First-principles data

NbRh7 (#225); GFN1-xTB (tight binding); mean atomic volume: 14.1 Å3/atom